Relaxed structures from a DFT study of H2 adsorbed on Ru(0001) precovered with 1.9 cod per nm²

They can include metastable forms and reference structures, such as a clean host or a free molecule. Learned potentials proposed many of the starting structures, and made any amorphous part.

A slab (C24H38Ru100), relaxed in rev-vdW-DF2 with the first 50 atoms held:
162
Lattice="13.5531 0 0 -6.7765 11.7373 0 0 0 25" pbc="T T F"
Ru 0 1.565 6
Ru 2.711 1.565 6
Ru 5.421 1.565 6
Ru 8.132 1.565 6
Ru 10.842 1.565 6
Ru -1.355 3.912 6
Ru 1.355 3.912 6
Ru 4.066 3.912 6
Ru 6.777 3.912 6
Ru 9.487 3.912 6
Ru -2.711 6.26 6
Ru 0 6.26 6
Ru 2.711 6.26 6
Ru 5.421 6.26 6
Ru 8.132 6.26 6
Ru -4.066 8.607 6
Ru -1.355 8.607 6
Ru 1.355 8.607 6
Ru 4.066 8.607 6
Ru 6.776 8.607 6
Ru -5.421 10.955 6
Ru -2.711 10.955 6
Ru 0 10.955 6
Ru 2.711 10.955 6
Ru 5.421 10.955 6
Ru 1.355 0.782 8.138
Ru 4.066 0.782 8.138
Ru 6.777 0.782 8.138
Ru 9.487 0.782 8.138
Ru 12.198 0.782 8.138
Ru 0 3.13 8.138
Ru 2.711 3.13 8.138
Ru 5.421 3.13 8.138
Ru 8.132 3.13 8.138
Ru 10.843 3.13 8.138
Ru -1.355 5.477 8.138
Ru 1.355 5.477 8.138
Ru 4.066 5.477 8.138
Ru 6.777 5.477 8.138
Ru 9.487 5.477 8.138
Ru -2.711 7.825 8.138
Ru 0 7.825 8.138
Ru 2.711 7.825 8.138
Ru 5.421 7.825 8.138
Ru 8.132 7.825 8.138
Ru -4.066 10.172 8.138
Ru -1.355 10.172 8.138
Ru 1.355 10.172 8.138
Ru 4.066 10.172 8.138
Ru 6.777 10.172 8.138
Ru 10.839 1.549 10.266
Ru 0.007 1.579 10.268
Ru 2.717 1.58 10.264
Ru 5.41 1.567 10.272
Ru 8.128 1.573 10.259
Ru -1.349 3.917 10.263
Ru 1.372 3.901 10.277
Ru 4.041 3.905 10.259
Ru 6.793 3.926 10.278
Ru 9.499 3.938 10.258
Ru -2.726 6.248 10.266
Ru 8.155 6.245 10.261
Ru 0.004 6.268 10.274
Ru 2.71 6.257 10.282
Ru 5.438 6.256 10.278
Ru -4.051 8.606 10.26
Ru -1.347 8.607 10.275
Ru 1.361 8.615 10.272
Ru 4.065 8.628 10.265
Ru 6.768 8.624 10.265
Ru 2.727 10.949 10.258
Ru 5.405 10.944 10.272
Ru -5.423 10.954 10.252
Ru -2.707 10.961 10.26
Ru 0.004 10.96 10.258
Ru 6.774 0.799 12.314
Ru 9.447 0.772 12.343
Ru 12.2 0.785 12.339
Ru -0.039 3.113 12.31
Ru 5.483 3.113 12.312
Ru 8.083 3.08 12.312
Ru 10.874 3.122 12.334
Ru 4.102 5.445 12.332
Ru 0.004 7.835 12.323
Ru 5.439 7.841 12.329
Ru -2.676 7.895 12.321
Ru 8.186 7.863 12.335
Ru -4.063 10.16 12.303
Ru -1.342 10.169 12.327
Ru 1.29 10.165 12.322
Ru 6.86 10.167 12.316
Ru 1.33 0.79 12.352
Ru 4.116 0.784 12.379
Ru 6.798 5.448 12.362
Ru -1.344 5.501 12.362
Ru 1.33 5.492 12.358
Ru 2.668 7.86 12.361
Ru 2.714 3.133 12.835
Ru 9.496 5.462 12.838
Ru 4.09 10.165 12.838
H 1.511 0.575 14.169
H 3.786 0.585 14.222
H 9.602 0.911 14.181
H 11.067 3.217 14.194
H -1.369 5.19 14.229
H 3.952 5.551 14.19
H 2.956 7.682 14.224
H 5.25 7.681 14.172
H 7.959 7.814 14.169
H 11.89 0.858 14.26
C 1.927 1.679 14.317
C 10.324 4.11 14.346
C 3.53 4.471 14.342
H 1.658 5.539 14.286
H 6.865 5.784 14.26
C 8.702 6.916 14.319
C 4.827 8.764 14.342
C 3.23 11.557 14.326
C 3.375 1.668 14.382
C 2.083 4.486 14.445
C -2.506 5.369 14.397
C 7.998 5.656 14.435
C 3.378 8.75 14.394
C 4.677 11.55 14.436
H 5.475 3.831 14.875
H -3.379 8.326 14.926
H 1.271 10.984 14.921
H -0.002 2.246 14.997
H 8.806 2.763 14.994
H 6.754 9.348 15.021
C 4.463 3.773 15.318
C -3.802 7.383 15.317
C 2.298 10.88 15.317
C 1.036 2.335 15.363
C 9.297 3.675 15.378
C 5.715 9.419 15.388
C -2.665 6.372 15.536
C 2.604 9.391 15.542
C 4.124 2.297 15.553
C 1.352 3.818 15.605
C 8.223 4.737 15.635
H -1.717 6.923 15.647
C 5.383 10.899 15.621
H 5.058 1.735 15.718
H 1.654 8.847 15.669
H 0.412 4.362 15.793
H 6.315 11.447 15.831
H 7.279 4.237 15.899
H 1.087 1.764 16.313
H 9.803 3.389 16.323
H 4.504 4.331 16.276
H -4.291 7.64 16.279
H 5.674 8.848 16.338
H 2.314 11.431 16.28
H 3.515 2.174 16.466
H 1.965 3.941 16.516
H 8.491 5.363 16.504
H -2.816 5.811 16.476
H 3.18 9.247 16.474
H 4.744 11.02 16.514
H -2.166 9.692 17.928
H -2.345 9.109 18.365

A slab (C24H36Ru100), relaxed in rev-vdW-DF2 with the first 50 atoms held:
160
Lattice="13.5531 0 0 -6.7765 11.7373 0 0 0 25" pbc="T T F"
Ru 0 1.565 6
Ru 2.711 1.565 6
Ru 5.421 1.565 6
Ru 8.132 1.565 6
Ru 10.842 1.565 6
Ru -1.355 3.912 6
Ru 1.355 3.912 6
Ru 4.066 3.912 6
Ru 6.777 3.912 6
Ru 9.487 3.912 6
Ru -2.711 6.26 6
Ru 0 6.26 6
Ru 2.711 6.26 6
Ru 5.421 6.26 6
Ru 8.132 6.26 6
Ru -4.066 8.607 6
Ru -1.355 8.607 6
Ru 1.355 8.607 6
Ru 4.066 8.607 6
Ru 6.776 8.607 6
Ru -5.421 10.955 6
Ru -2.711 10.955 6
Ru 0 10.955 6
Ru 2.711 10.955 6
Ru 5.421 10.955 6
Ru 1.355 0.782 8.138
Ru 4.066 0.782 8.138
Ru 6.777 0.782 8.138
Ru 9.487 0.782 8.138
Ru 12.198 0.782 8.138
Ru 0 3.13 8.138
Ru 2.711 3.13 8.138
Ru 5.421 3.13 8.138
Ru 8.132 3.13 8.138
Ru 10.843 3.13 8.138
Ru -1.355 5.477 8.138
Ru 1.355 5.477 8.138
Ru 4.066 5.477 8.138
Ru 6.777 5.477 8.138
Ru 9.487 5.477 8.138
Ru -2.711 7.825 8.138
Ru 0 7.825 8.138
Ru 2.711 7.825 8.138
Ru 5.421 7.825 8.138
Ru 8.132 7.825 8.138
Ru -4.066 10.172 8.138
Ru -1.355 10.172 8.138
Ru 1.355 10.172 8.138
Ru 4.066 10.172 8.138
Ru 6.777 10.172 8.138
Ru -0.012 1.565 10.253
Ru 2.725 1.559 10.256
Ru 5.404 1.551 10.261
Ru 8.141 1.563 10.275
Ru 10.846 1.55 10.281
Ru -1.359 3.925 10.27
Ru 1.356 3.907 10.26
Ru 4.056 3.904 10.27
Ru 6.781 3.921 10.277
Ru 9.486 3.935 10.265
Ru -2.723 6.25 10.256
Ru -0.004 6.261 10.259
Ru 2.718 6.263 10.264
Ru 5.426 6.257 10.266
Ru 8.153 6.254 10.28
Ru -4.069 8.599 10.275
Ru -1.347 8.615 10.252
Ru 1.369 8.597 10.26
Ru 4.068 8.625 10.266
Ru 6.768 8.609 10.275
Ru 2.735 10.949 10.264
Ru 5.411 10.94 10.268
Ru -5.407 10.96 10.267
Ru -2.713 10.972 10.276
Ru -0.016 10.958 10.264
Ru 1.343 0.819 12.341
Ru 6.772 0.765 12.329
Ru 12.229 0.852 12.315
Ru -0.007 3.136 12.311
Ru 8.126 3.146 12.337
Ru 2.682 3.194 12.32
Ru -1.28 5.467 12.321
Ru 1.359 5.473 12.324
Ru 4.071 5.47 12.321
Ru 6.703 5.472 12.322
Ru -2.67 7.823 12.349
Ru 0.01 7.819 12.307
Ru 2.675 7.759 12.32
Ru 8.131 7.818 12.349
Ru -1.304 10.104 12.313
Ru 1.354 10.115 12.334
Ru -4.06 10.173 12.343
Ru 6.791 10.165 12.335
Ru 9.507 0.769 12.352
Ru 10.896 3.146 12.366
Ru 5.373 3.151 12.354
Ru 5.396 7.793 12.367
Ru 4.087 0.757 12.837
Ru 9.475 5.472 12.835
Ru 4.087 10.184 12.835
H 1.296 0.616 14.178
H 9.247 0.568 14.23
H 6.808 0.992 14.177
H 5.667 2.974 14.221
H 8.317 2.985 14.177
H 10.602 2.98 14.229
H -2.812 7.964 14.187
H 5.651 7.995 14.244
H 6.804 9.963 14.199
H 1.275 10.339 14.167
C 2.444 0.81 14.323
C 5.661 0.819 14.346
C 8.737 4.071 14.341
C -3.221 6.867 14.325
H 8.449 7.91 14.258
C 2.425 10.15 14.318
H -4.29 10.394 14.253
C 4.95 2.082 14.396
C 10.186 4.055 14.393
C 8.885 6.858 14.431
C 4.937 8.891 14.409
C 5.66 10.15 14.351
C -3.601 11.299 14.431
C 3.161 11.394 14.413
H 1.959 2.792 14.917
H -1.263 6.298 14.924
H 1.941 8.177 14.942
H 12.867 0.394 14.998
H 6.807 4.659 15.006
H -0.664 10.592 15.018
C 2.564 1.956 15.315
C -2.291 6.188 15.318
C 2.545 9.019 15.326
C 7.843 4.729 15.381
C 5.52 11.264 15.377
C -1.242 11.457 15.389
C 4.006 2.438 15.539
C -2.591 4.698 15.539
C 8.176 6.208 15.617
C 3.989 8.544 15.552
C -2.69 11.009 15.621
C 4.066 11.699 15.605
H 4.001 3.533 15.661
H -1.638 4.157 15.662
H 3.987 7.45 15.683
H 10.818 1.044 15.809
H 7.244 6.758 15.826
H -2.704 9.927 15.831
H 6.01 0.036 16.34
H 2.094 1.668 16.277
H 7.877 4.159 16.332
H -2.309 6.737 16.282
H 2.078 9.322 16.286
H 5.996 10.964 16.332
H 4.417 2.016 16.475
H 10.39 4.549 16.473
H 8.814 6.328 16.51
H 4.398 8.972 16.485
H 3.645 11.205 16.498
H -3.115 11.503 16.513
